Simulation summary

| crystal | symmetry | theory | near-Fermi-level density of states (DOS, window half-width ≈ 0.4 eV) [states/eV per atom] | spin polarization P close to the Fermi level [%] | maximum phonon frequency at Γ (simulation cell) [1/cm] | maximum site-projected spin moment [μB] | mixing enthalpy with respect to Pm3̄m VRu and Pm3̄m ZrRu [meV per atom] |
|---|---|---|---|---|---|---|---|
| ZrVRu2 | P4/mmm | r²SCAN | 0.899 | 66.46 | 276.5 | 1.336 | 96.04 |